bare Cu(111) versus methylated amorphous SiO2 (a model of SiOCH), with 2.8 Si-CH3 and 1.4 OH per nm², initial uptake of bis(ethylcyclopentadienyl)ruthenium after the inhibitor pyridine (100 Pa; a full layer wherever it stays), precursor at 10 Pa by transition-state theory on optB88-vdW//r2SCAN+rVV10 (no better than guessing on published processes) (remark: r2SCAN+rVV10 missed its lab check on sticking probabilities; first steps on ideal surfaces, not a film's selectivity; one patch of a glass that a learned potential made; the limits are for a further step that takes 1 s or no time; the slab may have a lower form; this approach missed its lab check on selectivity; uptake on Cu(111) is rough; uptake on SiOCH may be too high) -> lower bound on the uptake rate on Cu(111) relative to that on SiOCH at 150 °C, as log10 9.4, lower bound on the uptake rate on Cu(111) relative to that on SiOCH at 250 °C, as log10 9.8, lower bound on the uptake rate on Cu(111) relative to that on SiOCH at 350 °C, as log10 7.6, upper bound of log_10(r_Cu(111)/r_SiOCH), r = uptake rate, at 150 °C 18.1, upper bound of log_10(r_Cu(111)/r_SiOCH), r = uptake rate, at 250 °C 13.2, upper bound of log_10(r_Cu(111)/r_SiOCH), r = uptake rate, at 350 °C 10.4